First-principles data

MACE-MPA-0 (machine-learned potential) gives anatase HfO2 [I41/amd, tetragonal] an energy relative to the fluorite structure of -68.21 meV/atom.
optB86b-vdW predicts that VO2 [I41/amd, tetragonal] (remark: doubtful: it includes the strain energy of another functional's geometry) has an energy relative to the fluorite structure of -236.4 meV/atom.